ordered SrBr0.25Cl1.75 (Pm) | TM | formation energy -2.6 eV/atom